MACE-MPA-0 (machine-learned potential) predicts that MgCd3STe3 [P3m1] has a K_0 of 36 GPa. PBEsol gives ordered Ba0.25Sr0.75Te [Cmmm] a K_0 of 35 GPa. PBEsol predicts that MgNi2Ga [P4/mmm] has a K_0 of 135 GPa. PBEsol gives Ba2RuAgC [P4/mmm] a K_0 of 57 GPa. PBE0 predicts that MgBeZn2O4 [I-42m] has a K_0 of 157 GPa. SevenNet-0 (machine-learned potential) gives Zr3Nb3Ir2 [Pmm2] a K_0 of 180 GPa. PET-OMat-S (machine-learned potential) gives ordered Ta0.5Nb0.5Mo4 [Cmmm] a K_0 of 237 GPa. PBEsol gives BeHgS2 [Pmn21] a K_0 of 72 GPa. SevenNet-l3i5 (machine-learned potential) predicts that NaScGeO4 [I-4] has a K_0 of 39 GPa. PBEsol gives Ti2FeCoAl8 [I4/mmm] a K_0 of 123 GPa. SevenNet-l3i5 (machine-learned potential) gives Mg2HfTiO6 [R3] a K_0 of 162 GPa. HSE06 gives SrScAgS3 [Cmcm] a K_0 of 59 GPa. PBEsol gives MgHgGe2P4 [I-4] a K_0 of 72 GPa. PBEsol gives Ni2PdSn [P63/mmc] a K_0 of 169 GPa. PBEsol predicts that Sc2TiRh3 [P4/mmm] has a K_0 of 162 GPa. PBEsol gives Ca3SSe2 [Immm] a K_0 of 55 GPa.